Computed values

Q: What does PBE0-D3(BJ) give for gaseous Ba(dmamp)2 (dmamp: 1-dimethylamino-2-methyl-2-propoxo)?
A: The Ba-O distance (centre to ligand) is 2.335 Å, the Ba-N distance (centre to ligand) is 2.867 Å, the intrinsic atomic orbital charge on the central Ba is 1.88 e and the Bader charge on the central Ba is 1.55 e.